Calculated properties

ωB97M-V//r²SCAN+rVV10 gives H2 adsorbed on methylated amorphous SiO2 (a model of SiOCH), with 2.8 Si-CH3 and 1.4 OH per nm², carrying the product of O-H* + Mo(PhEt)2 → O-Mo(PhEt)(PhEt·H)* (1.45 nm² cell) (remark: not checked against measurements; one patch of a glass that a learned potential made; the precursor's own reaction is doubtful; the slab may have a lower form) a molecular adsorption energy (negative if bound) of -0.09 eV. optB88-vdW//r²SCAN+rVV10 gives H2 adsorbed on a full inhibitor layer of 1-hexyne (bound by BuCCH → C6H9* + ½ H2; 5.6 per nm²) on bare TiN(100) (1.78 nm² cell) (remark: r2SCAN+rVV10 missed its lab check on layers' densities and losses) a molecular adsorption energy (negative if bound) of -0.31 eV. RPBE//r²SCAN+rVV10 predicts that imidazole adsorbed on clean (0001) surface of ruthenium (1.01 nm² cell) (remark: not checked against measurements) has a molecular adsorption energy (negative if bound) of -0.22 eV. ωB97M-V//r²SCAN+rVV10 predicts that tetrakis(dimethylamido)hafnium adsorbed on a full inhibitor layer of benzotriazole (bound by benzotriazole + OH* → C6H4N3* + H2O; 4.2 per nm²) on amorphous HfO2 surface with an OH density of 6.7 nm⁻² (1.19 nm² cell) (remark: not checked against measurements; one patch of a glass that a learned potential made) has a molecular adsorption energy (negative if bound) of -0.99 eV. optB88-vdW//r²SCAN+rVV10 predicts that (cyclopentadienyl)trimethoxohafnium adsorbed on a full inhibitor layer of butanethiol (bound by BuSH → C4H9S* + ½ H2; 6.1 per nm²) on clean (111) surface of copper (1.48 nm² cell) (remark: not checked against measurements) has a molecular adsorption energy (negative if bound) of -0.62 eV. rev-vdW-DF2//r²SCAN+rVV10 predicts that (cyclopentadienyl)indium adsorbed on a full inhibitor layer of aniline (bound by aniline → C6H6N* + ½ H2; 2.6 per nm²) on bare Mo(110) (1.54 nm² cell) (remark: not checked against measurements) has a molecular adsorption energy (negative if bound) of -0.49 eV. r²SCAN+rVV10 gives tetrakis(dimethylamido)hafnium adsorbed on a full inhibitor layer of CF3C2H4SH (bound by CF3C2H4SH → C3H4SF3* + ½ H2; 6.1 per nm²) on clean (110) surface of tungsten (1.48 nm² cell) (remark: not checked against measurements) a molecular adsorption energy (negative if bound) of -0.60 eV. optB88-vdW//r²SCAN+rVV10 gives methoxo(methyl)bis(methylcyclopentadienyl)hafnium adsorbed on amorphous Si3N4 slab terminated by F (4.3 per nm²) and NH (4.3 per nm²) (1.16 nm² cell) (remark: not checked against measurements; one patch of a glass that a learned potential made; the slab has a lower form) a molecular adsorption energy (negative if bound) of -1.21 eV.